GGA-PBEsol gives triclinic ScNaNbVO7 (P1, #1) a formation energy of -2.78 eV per atom.

r²SCAN gives a neutral N interstitial (N(i)) in hexagonal Ti5Si3O (P6_3/mcm, #193) (36-atom cell) an electronic density of states near the Fermi level (within about 0.4 eV) of 0.479 states/eV per atom.

LAK gives B2 LaIn a cell volume per atom of 33.3 A^3/atom.

GGA-PBEsol predicts that a Pb atom occupying a Ga lattice site (Pb(Ga)) in hexagonal Mg2RhGa (P6_3/mmc, #194) (1 in 8) (remark: doubtful) has a substitutional energy of 1.01 eV.

MACE-MPA-0 (machine-learned potential) gives a Te atom occupying an As lattice site (Te(As)) (site 3 of 4) in triclinic In6GaAs7 (P1, #1) (1 in 14) a substitutional energy of 0.16 eV.

GGA-PBEsol predicts that ZnAlNO (Pca21) has a theoretical electronic band gap of 2.21 eV.

r²SCAN predicts that a Mn atom occupying a Fe lattice site (Mn(Fe)) in rhombohedral Ca2LaFeO6 (R-3, #148) (1 in 4) (remark: not the ground state; doubtful) has a substitutional energy of -0.82 eV.

GGA-PBEsol predicts that a S atom occupying a N lattice site (S(N)) in orthorhombic In4NP2As (Pmm2, #25) (1 in 4) has an electronic density of states near the Fermi level (within about 0.4 eV) of 0.116 states/eV per atom.